Calculated properties

1. amorphous SiO2 surface with an OH density of 4.1 nm⁻², reaction triazole → C2H2N3* + H* (by N-H scission, opening one of the surface's Si-O bonds; triazole = 1,2,4-triazole), simulation cell cross-section 1.45 nm²: r2SCAN+rVV10 (remark: one patch of a glass that a learned potential made; the slab has a lower form) H-O distance at the transition state (a bond that the reaction forms) 1.01 Å, N-Si distance at the transition state (a bond that the reaction forms) 1.83 Å, N-H distance at the transition state (a bond that the reaction breaks) 1.60 Å, O-Si distance at the transition state (a bond that the reaction breaks) 2.48 Å, lower bound on the transition state's imaginary frequency 102 cm-1
2. clean AlN(10-10), reaction NH3(g) → NH2* + H* (dissociative adsorption; NH2 goes to the Al atom and H to the N atom) at two top atoms that surface each other across a trough (bare Al and bare N), 1.23 nm² cell: RPBE//r2SCAN+rVV10 (remark: r2SCAN+rVV10 missed its lab check on barriers) activation barrier (from the adsorbed state) 0.16 eV, transition-state energy (relative to the separated reactants) -1.21 eV, reverse barrier 0.30 eV